r2SCAN predicts that MgHg2Be3S6 (space group #8) has a calculated band gap E_g of 1.99 eV.
evGW@r2SCAN predicts that CaGa2As2 (space group #166) has a calculated band gap E_g of 0.54 eV.
SOGGA predicts that TiTaCN (space group #157) has a calculated band gap E_g of 0.00 eV.
HSE06 predicts that BaAu2P2 (space group #139) has a calculated band gap E_g of 0.00 eV.
sX-LDA predicts that ordered InP0.5As0.5 (space group #11) has a calculated band gap E_g of 0.54 eV.
TASK predicts that LaY2Sn (space group #123) has a calculated band gap E_g of 0.00 eV.
HSEsol predicts that Zn2HgGe3As6 (space group #5) has a calculated band gap E_g of 0.00 eV.
HSE06 predicts that AlB2N3 (space group P-4m2) (at 3 GPa) has a calculated band gap E_g of 3.53 eV.